Simulation summary

| compound | case | method | remark | result |
|---|---|---|---|---|
| V_O near the a-SiO₂/β-Ga₂O₃(-201) interface | 1.0 Å into the β-Ga2O3 from interface 1, at a site bonded to 3 Ga + 1 Si | HISS | one site in one model; a metastable level in HSE06; not converged with the cell's size; the same calculation in HSE06 missed its lab check | (+2/+1) charge transition level above the VBM of β-Ga₂O₃ 4.69 eV |
| interstitial oxygen near the interface of amorphous Al₂O₃ on (-201) β-Ga₂O₃ | 4.2 Å into the β-Ga2O3 from interface 1, bonded to 2 O at charge +2, bonded to 3 Ga at charge -2 | TASK | one site in one model; not converged with the cell's size; the same calculation in HSE06 missed its lab check | (0/-2) charge transition level above the VBM of β-Ga₂O₃ 2.26 eV |